DFT results

VCdAg₂S₂Te₂ (Fmm2, No. 42) by DFT-PBEsol → net magnetic moment 0.13 μB per atom
CsCl-type CoSi (Pm-3m), -0.5% uniaxial strain along [001] by HSE12s → net magnetic moment 0.47 μB per atom